Task: estimate the HSE06 ΔSCF on r2SCAN geometries result for a Ga atom (with a share of the trapped electrons; neighbours O at 1.90, 1.96 and 1.96 Å; nearest metal Ga at 2.48 Å; 2.41 Å from the defect) at interstitial H (charge -1; as a hydroxyl; nearest metals Ga at 2.4 Å, Ga at 2.5 Å, In at 2.6 Å, Ga at 3.0 Å and Ga at 3.1 Å) in amorphous ternary oxide containing indium and gallium in a mole ratio of 1 to 5 (remark: not checked against measurements; a learned potential made the glass; metals trap two of the electrons, and in HSE06 such forms are almost never as stable as charge +1; without the cell's charged background, about 0.2 eV higher per unit of positive charge).
Answer: core-level Ga 2p binding-energy shift (relative to its element's mean in the defect-free film) -0.32 eV

Task: estimate the r2SCAN ΔSCF result for a Ga atom (with a share of the trapped electrons; neighbours O at 1.87, 1.89 and 1.92 Å; nearest metal Ga at 2.46 Å; 1.53 Å from the defect) at an O vacancy (charge 0; the missing O was bonded to 3 Ga; nearest metals Ga at 1.4 Å, Ga at 1.5 Å, Ga at 2.8 Å, Ga at 3.2 Å and Ga at 3.3 Å) in amorphous Ga2O3 (remark: not checked against measurements; a learned potential made the glass).
Answer: core-level Ga 2p binding-energy shift (relative to its element's mean in the defect-free film) -0.53 eV

Task: estimate the HSE06 ΔSCF on r2SCAN geometries result for a Ga atom (neighbours O at 1.80, 1.81, 1.82 and 1.91 Å; nearest metal Ga at 2.81 Å; 2.28 Å from the defect) at an O vacancy (charge +2; the missing O was bonded to 1 In and 2 Ga; nearest metals Ga at 2.3 Å, Ga at 2.4 Å, In at 2.6 Å, Zn at 2.8 Å and Ga at 3.1 Å) in amorphous indium gallium zinc oxide with an atomic ratio of In:Ga:Zn = 2:3:1 (remark: not checked against measurements; a learned potential made the glass; includes a lasting rearrangement of the glass; without the cell's charged background, about 0.2 eV higher per unit of positive charge).
Answer: core-level Ga 2p binding-energy shift (relative to its element's mean in the defect-free film) 0.01 eV

Task: estimate the LAK ΔSCF on r2SCAN geometries result for a Ga atom (neighbours O at 1.81, 1.84, 1.85 and 1.89 Å; nearest metal Ga at 2.91 Å) in amorphous ternary oxide containing indium and gallium in a mole ratio of 1 to 2 (no defects, quench #4) (remark: not checked against measurements; a learned potential made the glass).
Answer: core-level Ga 2p binding-energy shift (relative to its element's mean in the defect-free film) -0.26 eV